crystal  space group  case  method  remark  result
α-beryllium oxide  -  tungsten at the beryllium position (W_Be)  r²SCAN  this charge state isn't settled  distance from the W atom to its nearest neighbour, O (charge +1) 1.88 Å; displacement of the W atom from the lattice site (charge +1) 0.32 Å; distance from the W atom to its nearest neighbour, O (charge -4) 2.01 Å; displacement of the W atom from the lattice site (charge -4) 0.32 Å
HfSiO4  I41/amd  W on Hf's site  DD-RSH-CAM  -  distance from the W atom to its nearest neighbour, O (charge -1) 2.10 Å; displacement of the W atom from the lattice site (charge -1) 0.35 Å; distance from the W atom to its nearest neighbour, O (charge -4) 2.11 Å; displacement of the W atom from the lattice site (charge -4) 0.68 Å
PbZrO3 (lead zirconate)  Pbam  tungsten at the lead position (W_Pb), 4h Wyckoff site, 8 O neighbours, mean distance 2.73 Å  HSE06  this charge state isn't settled  distance from the W atom to its nearest neighbour, O (charge -2) 2.11 Å; displacement of the W atom from the lattice site (charge -2) 1.39 Å; distance from the W atom to its nearest neighbour, O (charge -4) 2.13 Å; displacement of the W atom from the lattice site (charge -4) 1.49 Å